Computed values

DFT-PBEsol run on K2Mo2O8Pb (R-3m) finished: cell volume per atom = 16.5 A^3/atom
hybrid DFT (HSE06) run on AlGaN7Sc5 (R3m), -1.5% equibiaxial strain in (0001), other strain components zero finished: calculated band gap = 1.17 eV